First-principles data

ordered Zr<sub>0.5</sub>Ti<sub>0.5</sub>Si (space group Pmn2<sub>1</sub>), neutral titanium vacancy (VTi), 32-atom host supercell / DFT (r2SCAN) / DOS within ~0.4 eV of E<sub>F</sub> 0.416 states/eV per atom
AlGa<sub>2</sub>N<sub>2</sub>P (space group P3m1), neutral gallium vacancy (VGa) (site 2 of 4), 36-atom host supercell / DFT (PBEsol) (remark: doubtful) / DOS within ~0.4 eV of E<sub>F</sub> 0.159 states/eV per atom